compound	symmetry	system	theory	remark	result
amorphous InGaZnO_x (In/Ga/Zn molar ratio 2/1/2)	-	hydroxyl's O at an O vacancy holding two H (charge +2)	HSE06 ΔSCF on r2SCAN geometries	a learned potential made the glass; some sites aren't minima in HSE06	site-to-site variation (1σ) in the O 1s core-level shift across 4 sites 0.31 eV
amorphous InZnO_x (In/Zn = 1/5)	-	Zn atom (with a share of the trapped electrons; neighbours O at 2.04, 2.05 and 2.08 Å; nearest metal Zn at 2.70 Å; 1.51 Å from the defect) at an O vacancy (charge 0; the missing O was bonded to 4 Zn; nearest metals Zn at 1.5 Å, Zn at 1.8 Å, Zn at 2.0 Å, Zn at 2.4 Å and Zn at 3.2 Å)	r2SCAN ΔSCF	not checked against measurements; a learned potential made the glass	Zn 2p binding energy relative to the average for zinc in the defect-free film 0.14 eV
ordered In₀.₁₂₅Al₀.₈₇₅N	No. 8	interstitial phosphorus atom, atomically ordered alloy	r2SCAN with HSE06 band edges	a lower state may be missing	lowest thermodynamically stable charge state -1 e
a-SiO₂ functionalized with OH at 4.1 groups/nm²	-	C atom (in C3H9Si; bonded to 3 H and Si; one of 3 alike) of the adsorbed product of the step O-H* + SiMe3Cl → O-SiMe3* + HCl, surface coverage 0.69 nm⁻²	r2SCAN ΔSCF on r2SCAN+rVV10 geometries	not checked against measurements; one small patch, and a learned potential made the glass; the surface is metastable, as it has a lower form; the product may have lower forms	C 1s XPS chemical shift vs. C bonded to 3 H and one Si in gas-phase TMCS -0.38 eV; initial-state part of the C 1s shift (relative to C bonded to 3 H and Si in gaseous SiMe3Cl) 0.20 eV; final-state (screening) part of the C 1s shift (relative to C bonded to 3 H and Si in gaseous SiMe3Cl) -0.58 eV
amorphous In-Ga-Zn oxide (In:Ga:Zn = 5:1:6)	-	Zn atom (bonded to 4 O; 3.13 Å from the defect) at interstitial H (charge -1; as H on metal; nearest metals Zn at 1.7 Å, In at 2.0 Å, In at 2.6 Å, Zn at 3.0 Å and Ga at 3.1 Å)	HSE06 on r2SCAN geometries	such values missed their lab check; a learned potential made the glass; usually not the lowest form at this charge	⁶⁷Zn C_Q 32.2 MHz
TiN (100), bare	-	reaction Mo(cht)(CO)3 → MoC10H8O3* (in which its C bonds to the surface's N; Mo(cht)(CO)3 = tricarbonyl(cycloheptatriene)molybdenum), supercell area of 1.16 nm²	rev-vdW-DF2//r2SCAN+rVV10	not checked against measurements	ΔE_r for forming the adsorbed products from the non-interacting reactants -1.20 eV
dissociative attachment process e + SnClBr₂ → Cl⁻ + SnBr₂ in the gas phase	-	-	PBE0-D3(BJ)//ωB97X-D3(BJ)	not checked against measurements	thermodynamic energy threshold E_thr at 0 K -1.51 eV
reaction Ti(CH3CH(CH3)O)4* + H* → Ti(CH3CH(CH3)O)3* + CH3CH(CH3)OH* on Si-terminated C49-TiSi2(021) (axes a < c < b)	-	-	rev-vdW-DF2	this method missed its lab check; the saddle is only one stage's, and another may be higher; a lower path, on which other bonds change too, may exist; DFT didn't follow the whole path	barrier height from the separately adsorbed reactants 2.07 eV